Relaxed structures from a DFT study of Co substituting for Ru at the coincidence interface of RuAl(110) with Si-terminated 3C-SiC(111)

They can include metastable forms and reference structures, such as a clean host or a free molecule. Learned potentials proposed many of the starting structures, and made any amorphous part.

A slab (Al78C80CoRu77Si80, net moment 6.8 μB), relaxed in r2SCAN with the first 66 atoms held:
316
Lattice="-8.9482 8.4365 0 -5.9655 -12.6547 0 0 0 33.66" pbc="T T F"
Si -3.815 -3.89 14.043
Si -0.074 -0.059 14.044
Si -10.504 2.497 14.022
Si -5.266 -9.76 14.102
Si -7.515 -7.658 14.121
Si -4.512 -6.818 14.068
Si -9.772 -5.571 14.098
Si -6.78 -4.674 14.054
Si -11.979 -3.455 14.092
Si -9.026 -2.583 14.074
Si -6.049 -1.75 14.074
Si -3.044 -0.958 14.117
Si -11.249 -0.465 14.066
Si -8.294 0.38 14.081
Si -5.274 1.254 14.079
Si -2.323 2.077 14.072
Si -7.533 3.328 14.097
Si -4.564 4.195 14.066
Si -9.776 5.386 14.07
Si -6.815 6.277 14.053
C -4.012 -8.504 14.644
C -8.513 -4.281 14.636
C -10.742 -2.168 14.622
C -6.299 4.602 14.642
C -7.003 -9.369 14.675
C -9.242 -7.257 14.709
C -3.278 -5.556 14.661
C -11.516 -5.171 14.701
C -5.529 -3.414 14.696
C -2.553 -2.675 14.686
C -7.768 -1.312 14.749
C -4.812 -0.457 14.726
C -10.011 0.809 14.672
C -7.011 1.589 14.706
C -4.04 2.533 14.726
C -9.258 3.713 14.658
C -8.579 6.693 14.696
C -6.235 -6.356 14.803
C -13.73 -3.068 14.751
C -1.851 0.372 14.762
Ru -6.372 -0.106 16.366
Ru -6.388 -4.475 16.504
Ru -9.369 -4.341 16.546
Ru -3.488 -0.151 16.487
Ru -0.463 -0.214 16.475
Ru -9.481 -8.559 16.567
Ru -6.478 -8.618 16.611
Ru -12.351 -4.352 16.628
Ru -3.326 -4.41 16.563
Ru -9.439 -0.077 16.608
Al -11.008 1.851 16.601
Al -7.975 -6.51 16.725
Al -10.937 -6.439 16.668
Al -4.968 -2.362 16.663
Al -13.923 -2.303 16.742
Al -2.024 -2.256 16.685
Al -10.909 -2.214 16.676
Al -7.884 -2.237 16.699
Ru -12.575 -0.149 16.739
Al -7.847 1.945 16.654
Al -4.851 2.02 16.721
Ru -6.439 4.141 16.685
Al -7.944 6.161 16.658
Al -7.885 -10.7 16.758
Al -4.991 -6.472 16.762
Ru -9.382 3.953 16.754
Co -9.28 3.752 5.007
Si -5.339 -9.701 6.509
Si -7.565 -7.611 6.521
Si -4.585 -6.763 6.512
Si -9.781 -5.511 6.521
Si -6.808 -4.665 6.523
Si -3.829 -3.813 6.503
Si -9.025 -2.554 6.513
Si -6.063 -1.706 6.513
Si -3.089 -0.871 6.519
Si -11.299 -0.417 6.511
Si -0.132 -0.049 6.516
Si -8.307 0.424 6.499
Si -5.32 1.245 6.527
Si -2.344 2.082 6.521
Si -10.523 2.545 6.486
Si -7.592 3.355 6.482
Si -4.581 4.191 6.523
Si -9.801 5.404 6.492
Si -6.847 6.275 6.508
Si -12.041 -3.397 6.854
C -7.062 -9.307 7.133
C -4.081 -8.464 7.126
C -9.298 -7.198 7.137
C -6.316 -6.358 7.137
C -3.328 -5.512 7.104
C -11.539 -5.101 7.099
C -8.547 -4.246 7.134
C -5.565 -3.401 7.124
C -13.782 -2.982 7.094
C -2.578 -2.562 7.117
C -10.783 -2.133 7.096
C -7.802 -1.281 7.119
C -4.817 -0.449 7.134
C -1.841 0.392 7.141
C -10.047 0.823 7.107
C -7.05 1.665 7.119
C -4.069 2.503 7.14
C -6.314 4.605 7.122
C -8.566 6.706 7.119
C -9.29 3.758 7.254
Si -7.055 -9.307 9.035
Si -4.072 -8.465 9.03
Si -9.288 -7.205 9.038
Si -6.306 -6.363 9.037
Si -3.321 -5.516 9.009
Si -8.536 -4.253 9.04
Si -5.556 -3.409 9.024
Si -2.578 -2.573 9.021
Si -7.789 -1.293 9.022
Si -4.814 -0.455 9.034
Si -1.84 0.383 9.039
Si -10.036 0.819 9.013
Si -7.051 1.657 9.02
Si -4.068 2.498 9.04
Si -6.317 4.598 9.022
Si -8.559 6.697 9.029
Si -11.531 -5.104 9.063
Si -13.776 -2.985 9.059
Si -10.774 -2.138 9.061
Si -9.289 3.753 9.069
C -11.029 -6.791 9.647
C -5.055 -5.104 9.639
C -13.273 -4.684 9.645
C -7.289 -2.989 9.649
C -12.515 -1.73 9.648
C -9.525 -0.88 9.634
C -11.771 1.226 9.635
C -5.802 2.913 9.649
C -6.555 -11.005 9.651
C -8.781 -8.894 9.664
C -5.802 -8.059 9.661
C -8.041 -5.946 9.662
C -2.083 -4.261 9.657
C -10.276 -3.839 9.66
C -4.31 -2.148 9.652
C -1.337 -1.309 9.658
C -6.544 -0.036 9.655
C -3.565 0.802 9.666
C -8.78 2.055 9.662
C -8.038 5.018 9.669
Si -5.048 -5.112 11.532
Si -2.08 -4.268 11.54
Si -7.284 -2.995 11.548
Si -4.31 -2.157 11.55
Si -9.524 -0.885 11.543
Si -11.763 1.214 11.533
Si -8.774 2.051 11.548
Si -5.798 2.916 11.546
Si -6.545 -11.003 11.555
Si -8.778 -8.889 11.566
Si -5.79 -8.066 11.566
Si -11.029 -6.793 11.553
Si -8.032 -5.955 11.562
Si -13.265 -4.685 11.55
Si -10.271 -3.843 11.573
Si -12.502 -1.734 11.56
Si -1.335 -1.322 11.557
Si -6.543 -0.034 11.556
Si -3.562 0.8 11.564
Si -8.04 5.005 11.557
C -11.251 -0.473 12.146
C -10.515 2.471 12.14
C -5.283 -9.77 12.179
C -7.514 -7.634 12.199
C -4.548 -6.798 12.166
C -9.773 -5.543 12.184
C -6.777 -4.695 12.16
C -3.813 -3.849 12.153
C -12.015 -3.437 12.173
C -9.009 -2.576 12.166
C -6.039 -1.73 12.177
C -3.068 -0.898 12.202
C -0.093 -0.046 12.162
C -8.275 0.362 12.174
C -5.287 1.23 12.18
C -2.312 2.06 12.178
C -7.527 3.307 12.177
C -4.55 4.178 12.157
C -9.775 5.424 12.166
C -6.806 6.281 12.162
Ru -6.447 -10.723 18.744
Al -7.959 -8.584 18.705
Ru -12.399 -6.478 18.74
Ru -3.458 -6.511 18.739
Ru -9.442 -6.444 18.729
Al -13.894 -4.378 18.744
Al -7.915 -4.359 18.678
Al -4.935 -4.379 18.676
Ru -9.409 -2.262 18.697
Ru -6.423 -2.257 18.672
Ru -12.409 -2.235 18.724
Ru -3.475 -2.238 18.696
Al -10.871 -0.157 18.746
Al -4.965 -0.154 18.696
Al -1.942 -0.174 18.728
Al -7.912 -0.148 18.704
Ru -3.438 1.927 18.743
Ru -9.437 1.998 18.667
Ru -6.419 1.954 18.695
Ru -9.421 6.147 18.677
Al -5.02 -8.596 18.827
Ru -6.463 -6.478 18.765
Al -10.941 -4.346 18.761
Al -10.987 4.076 18.791
Al -7.885 4.071 18.832
Al -4.901 4.068 18.75
Ru -9.412 -8.588 20.843
Al -7.949 -6.468 20.848
Ru -9.417 -4.358 20.836
Ru -6.438 -4.361 20.809
Ru -3.486 -4.37 20.838
Al -13.896 -2.261 20.849
Al -10.909 -2.255 20.833
Al -7.922 -2.253 20.815
Al -4.96 -2.253 20.821
Al -1.971 -2.268 20.815
Ru -3.459 -0.16 20.832
Ru -0.47 -0.168 20.837
Ru -9.411 -0.14 20.823
Ru -6.441 -0.145 20.817
Al -10.908 1.961 20.832
Al -7.934 1.965 20.817
Al -4.949 1.954 20.842
Al -7.922 6.165 20.841
Al -7.929 -10.716 20.857
Ru -6.474 -8.595 20.867
Al -10.921 -6.474 20.856
Al -4.95 -6.489 20.852
Ru -12.411 -4.371 20.855
Ru -12.399 -0.152 20.859
Ru -9.431 4.067 20.851
Ru -6.417 4.062 20.861
Al -4.954 -8.591 22.948
Al -7.924 -4.367 22.937
Al -4.962 -4.373 22.943
Ru -9.419 -2.258 22.948
Ru -6.441 -2.258 22.948
Ru -3.465 -2.264 22.94
Al -10.904 -0.151 22.942
Al -4.952 -0.15 22.935
Al -1.971 -0.153 22.941
Al -7.93 -0.148 22.936
Al -10.924 4.063 22.941
Ru -9.432 6.171 22.94
Ru -6.436 -10.704 22.959
Al -7.94 -8.593 22.968
Ru -12.406 -6.478 22.992
Ru -9.421 -6.476 22.954
Ru -6.443 -6.48 22.954
Ru -3.458 -6.48 22.958
Al -13.894 -4.378 22.962
Al -10.913 -4.372 22.956
Ru -12.401 -2.26 22.957
Ru -9.42 1.959 22.951
Ru -6.443 1.954 22.952
Ru -3.463 1.955 22.954
Al -7.924 4.071 22.954
Al -4.948 4.072 22.966
Ru -9.424 -8.582 25.047
Ru -6.44 -8.589 25.048
Al -7.927 -6.476 25.049
Ru -9.415 -4.369 25.037
Ru -6.437 -4.367 25.039
Ru -3.463 -4.372 25.034
Al -1.976 -2.264 25.037
Ru -12.41 -0.153 25.035
Ru -9.421 -0.153 25.042
Ru -6.436 -0.15 25.031
Ru -3.461 -0.153 25.037
Ru -0.482 -0.159 25.037
Ru -9.429 4.067 25.036
Al -7.935 -10.697 25.056
Al -10.895 -6.476 25.059
Al -4.956 -6.48 25.062
Ru -12.403 -4.375 25.102
Al -13.909 -2.259 25.063
Al -10.9 -2.255 25.064
Al -7.926 -2.258 25.06
Al -4.947 -2.261 25.056
Al -10.917 1.954 25.06
Al -7.94 1.953 25.062
Al -4.94 1.955 25.058
Ru -6.444 4.076 25.104
Al -7.956 6.175 25.05
Al -7.93 -8.598 27.129
Al -4.952 -8.591 27.128
Ru -9.389 -6.469 27.133
Al -4.948 -4.371 27.121
Al -13.962 -4.335 27.112
Al -10.844 -4.312 27.115
Al -7.917 -4.334 27.123
Ru -12.415 -2.283 27.146
Ru -3.445 -2.263 27.147
Al -10.936 -0.167 27.128
Al -7.907 -0.142 27.127
Al -4.946 -0.15 27.122
Al -1.972 -0.137 27.12
Ru -6.432 1.975 27.144
Al -10.93 4.029 27.117
Al -8.004 4.008 27.113
Al -4.891 4.034 27.117
Ru -9.464 6.169 27.123
Ru -6.454 -10.684 27.162
Ru -6.452 -6.474 27.156
Ru -3.474 -6.491 27.153
Ru -6.421 -2.252 27.155
Ru -9.399 -2.229 27.161
Ru -9.444 1.924 27.156
Ru -3.448 1.947 27.161

A slab (Al78C80CoRu77Si80, net moment 11.7 μB), relaxed in r2SCAN with the first 66 atoms held:
316
Lattice="-8.9482 8.4365 0 -5.9655 -12.6547 0 0 0 33.66" pbc="T T F"
Si -3.815 -3.89 14.043
Si -0.074 -0.059 14.044
Si -10.504 2.497 14.022
Si -5.266 -9.76 14.102
Si -7.515 -7.658 14.121
Si -4.512 -6.818 14.068
Si -9.772 -5.571 14.098
Si -6.78 -4.674 14.054
Si -11.979 -3.455 14.092
Si -9.026 -2.583 14.074
Si -6.049 -1.75 14.074
Si -3.044 -0.958 14.117
Si -11.249 -0.465 14.066
Si -8.294 0.38 14.081
Si -5.274 1.254 14.079
Si -2.323 2.077 14.072
Si -7.533 3.328 14.097
Si -4.564 4.195 14.066
Si -9.776 5.386 14.07
Si -6.815 6.277 14.053
C -4.012 -8.504 14.644
C -8.513 -4.281 14.636
C -10.742 -2.168 14.622
C -6.299 4.602 14.642
C -7.003 -9.369 14.675
C -9.242 -7.257 14.709
C -3.278 -5.556 14.661
C -11.516 -5.171 14.701
C -5.529 -3.414 14.696
C -2.553 -2.675 14.686
C -7.768 -1.312 14.749
C -4.812 -0.457 14.726
C -10.011 0.809 14.672
C -7.011 1.589 14.706
C -4.04 2.533 14.726
C -9.258 3.713 14.658
C -8.579 6.693 14.696
C -6.235 -6.356 14.803
C -13.73 -3.068 14.751
C -1.851 0.372 14.762
Ru -6.372 -0.106 16.366
Ru -6.388 -4.475 16.504
Ru -9.369 -4.341 16.546
Ru -3.488 -0.151 16.487
Ru -0.463 -0.214 16.475
Ru -9.481 -8.559 16.567
Ru -6.478 -8.618 16.611
Ru -12.351 -4.352 16.628
Ru -3.326 -4.41 16.563
Ru -9.439 -0.077 16.608
Al -11.008 1.851 16.601
Al -7.975 -6.51 16.725
Al -10.937 -6.439 16.668
Al -4.968 -2.362 16.663
Al -13.923 -2.303 16.742
Al -2.024 -2.256 16.685
Al -10.909 -2.214 16.676
Al -7.884 -2.237 16.699
Ru -12.575 -0.149 16.739
Al -7.847 1.945 16.654
Al -4.851 2.02 16.721
Ru -6.439 4.141 16.685
Al -7.944 6.161 16.658
Al -7.885 -10.7 16.758
Al -4.991 -6.472 16.762
Ru -9.382 3.953 16.754
Co -7.079 -9.305 5.009
Si -5.363 -9.682 6.456
Si -7.558 -7.664 6.513
Si -4.597 -6.783 6.503
Si -9.776 -5.515 6.525
Si -6.811 -4.673 6.523
Si -3.835 -3.815 6.509
Si -9.026 -2.558 6.519
Si -6.065 -1.708 6.515
Si -3.092 -0.861 6.517
Si -11.302 -0.419 6.517
Si -0.131 -0.027 6.503
Si -8.304 0.4 6.512
Si -5.32 1.246 6.528
Si -2.328 2.129 6.5
Si -10.546 2.508 6.505
Si -7.564 3.348 6.512
Si -4.563 4.187 6.509
Si -9.809 5.46 6.514
Si -6.839 6.289 6.516
Si -12.047 -3.392 6.851
C -4.077 -8.469 7.127
C -9.29 -7.201 7.131
C -6.325 -6.369 7.124
C -3.337 -5.518 7.104
C -11.533 -5.096 7.104
C -8.547 -4.248 7.138
C -5.568 -3.405 7.124
C -13.78 -2.969 7.083
C -2.588 -2.557 7.127
C -10.781 -2.135 7.1
C -7.799 -1.293 7.134
C -4.822 -0.449 7.135
C -1.847 0.408 7.117
C -10.038 0.814 7.125
C -7.057 1.658 7.128
C -4.071 2.5 7.138
C -9.297 3.767 7.119
C -6.307 4.61 7.118
C -8.558 6.723 7.129
C -7.051 -9.314 7.264
Si -4.076 -8.469 9.025
Si -9.282 -7.21 9.036
Si -6.309 -6.372 9.03
Si -3.328 -5.523 9.009
Si -8.535 -4.257 9.042
Si -5.558 -3.411 9.025
Si -13.778 -2.978 9.049
Si -2.583 -2.566 9.025
Si -7.788 -1.298 9.034
Si -4.814 -0.453 9.035
Si -1.839 0.393 9.025
Si -10.037 0.814 9.025
Si -7.05 1.655 9.028
Si -4.063 2.5 9.038
Si -9.293 3.758 9.02
Si -6.31 4.6 9.022
Si -8.555 6.709 9.032
Si -7.051 -9.311 9.079
Si -11.529 -5.102 9.065
Si -10.775 -2.138 9.064
C -11.026 -6.791 9.646
C -5.058 -5.107 9.636
C -13.27 -4.678 9.646
C -2.079 -4.262 9.635
C -12.515 -1.731 9.649
C -9.525 -0.882 9.641
C -11.772 1.224 9.637
C -8.784 2.066 9.643
C -5.801 2.914 9.648
C -8.043 5.015 9.645
C -6.552 -11.015 9.669
C -8.786 -8.894 9.684
C -5.796 -8.055 9.681
C -8.04 -5.949 9.663
C -10.274 -3.838 9.663
C -7.288 -2.993 9.654
C -4.314 -2.147 9.654
C -1.338 -1.304 9.653
C -6.545 -0.036 9.659
C -3.564 0.803 9.664
Si -5.049 -5.114 11.531
Si -13.265 -4.684 11.55
Si -2.076 -4.269 11.53
Si -9.524 -0.885 11.546
Si -11.764 1.213 11.534
Si -8.777 2.058 11.541
Si -5.798 2.917 11.546
Si -8.044 5.002 11.547
Si -6.543 -11.009 11.561
Si -8.783 -8.889 11.573
Si -5.787 -8.063 11.573
Si -11.029 -6.794 11.553
Si -8.032 -5.957 11.563
Si -10.271 -3.843 11.575
Si -7.284 -2.996 11.551
Si -4.31 -2.156 11.551
Si -12.504 -1.735 11.559
Si -1.335 -1.319 11.555
Si -6.543 -0.033 11.559
Si -3.56 0.801 11.563
C -3.811 -3.85 12.147
C -11.252 -0.473 12.147
C -10.515 2.472 12.137
C -5.283 -9.77 12.183
C -7.514 -7.634 12.204
C -4.545 -6.796 12.171
C -9.773 -5.544 12.184
C -6.776 -4.696 12.161
C -12.014 -3.437 12.175
C -9.008 -2.576 12.168
C -6.039 -1.73 12.178
C -3.068 -0.898 12.202
C -0.092 -0.049 12.168
C -8.276 0.367 12.169
C -5.286 1.23 12.18
C -2.312 2.059 12.181
C -7.528 3.308 12.172
C -4.553 4.179 12.162
C -9.776 5.424 12.16
C -6.808 6.278 12.155
Ru -6.447 -10.723 18.744
Al -7.959 -8.584 18.705
Ru -12.399 -6.478 18.74
Ru -3.458 -6.511 18.739
Ru -9.442 -6.444 18.729
Al -13.894 -4.378 18.744
Al -7.915 -4.359 18.678
Al -4.935 -4.379 18.676
Ru -9.409 -2.262 18.697
Ru -6.423 -2.256 18.672
Ru -12.409 -2.235 18.724
Ru -3.475 -2.238 18.696
Al -10.871 -0.157 18.746
Al -4.965 -0.154 18.697
Al -1.942 -0.174 18.728
Al -7.912 -0.147 18.704
Ru -3.438 1.927 18.743
Ru -9.437 1.999 18.667
Ru -6.419 1.954 18.695
Ru -9.421 6.147 18.678
Al -5.02 -8.596 18.827
Ru -6.463 -6.478 18.765
Al -10.941 -4.346 18.761
Al -10.987 4.077 18.791
Al -7.885 4.072 18.832
Al -4.901 4.069 18.75
Ru -9.411 -8.588 20.843
Al -7.949 -6.468 20.848
Ru -9.417 -4.358 20.836
Ru -6.438 -4.361 20.809
Ru -3.487 -4.37 20.839
Al -13.896 -2.261 20.849
Al -10.908 -2.255 20.833
Al -7.922 -2.252 20.815
Al -4.96 -2.252 20.821
Al -1.971 -2.267 20.815
Ru -3.459 -0.16 20.832
Ru -0.47 -0.168 20.837
Ru -9.411 -0.14 20.823
Ru -6.441 -0.145 20.817
Al -10.908 1.961 20.832
Al -7.933 1.965 20.817
Al -4.949 1.954 20.842
Al -7.922 6.165 20.841
Al -7.929 -10.716 20.857
Ru -6.474 -8.595 20.867
Al -10.921 -6.474 20.856
Al -4.95 -6.489 20.852
Ru -12.411 -4.371 20.855
Ru -12.399 -0.152 20.86
Ru -9.431 4.067 20.851
Ru -6.417 4.062 20.861
Al -4.953 -8.591 22.948
Al -7.924 -4.367 22.937
Al -4.962 -4.373 22.943
Ru -9.419 -2.258 22.948
Ru -6.441 -2.258 22.948
Ru -3.465 -2.264 22.94
Al -10.904 -0.15 22.942
Al -4.952 -0.15 22.935
Al -1.971 -0.153 22.941
Al -7.93 -0.148 22.936
Al -10.924 4.063 22.941
Ru -9.432 6.171 22.94
Ru -6.436 -10.704 22.959
Al -7.939 -8.593 22.969
Ru -12.406 -6.478 22.992
Ru -9.421 -6.476 22.954
Ru -6.443 -6.48 22.954
Ru -3.458 -6.48 22.958
Al -13.894 -4.378 22.962
Al -10.913 -4.372 22.956
Ru -12.401 -2.26 22.957
Ru -9.42 1.959 22.951
Ru -6.443 1.954 22.952
Ru -3.463 1.956 22.954
Al -7.924 4.071 22.954
Al -4.948 4.072 22.966
Ru -9.424 -8.582 25.048
Ru -6.44 -8.589 25.049
Al -7.927 -6.476 25.049
Ru -9.415 -4.369 25.038
Ru -6.437 -4.367 25.039
Ru -3.463 -4.372 25.035
Al -1.976 -2.264 25.037
Ru -12.41 -0.153 25.035
Ru -9.421 -0.152 25.042
Ru -6.437 -0.15 25.031
Ru -3.461 -0.153 25.038
Ru -0.482 -0.158 25.037
Ru -9.429 4.067 25.037
Al -7.934 -10.697 25.056
Al -10.895 -6.476 25.059
Al -4.956 -6.48 25.062
Ru -12.403 -4.375 25.102
Al -13.909 -2.259 25.063
Al -10.9 -2.255 25.064
Al -7.926 -2.257 25.06
Al -4.947 -2.261 25.056
Al -10.917 1.954 25.06
Al -7.94 1.953 25.062
Al -4.94 1.956 25.058
Ru -6.444 4.076 25.104
Al -7.956 6.175 25.05
Al -7.93 -8.598 27.13
Al -4.952 -8.591 27.128
Ru -9.389 -6.469 27.133
Al -4.948 -4.371 27.121
Al -13.962 -4.335 27.112
Al -10.844 -4.312 27.115
Al -7.917 -4.334 27.123
Ru -12.415 -2.283 27.146
Ru -3.446 -2.263 27.147
Al -10.936 -0.167 27.128
Al -7.907 -0.141 27.128
Al -4.946 -0.149 27.122
Al -1.973 -0.137 27.12
Ru -6.432 1.975 27.145
Al -10.93 4.03 27.117
Al -8.004 4.009 27.113
Al -4.891 4.034 27.118
Ru -9.464 6.169 27.123
Ru -6.454 -10.684 27.162
Ru -6.452 -6.474 27.156
Ru -3.474 -6.49 27.153
Ru -6.421 -2.252 27.155
Ru -9.399 -2.229 27.161
Ru -9.444 1.924 27.157
Ru -3.448 1.947 27.161
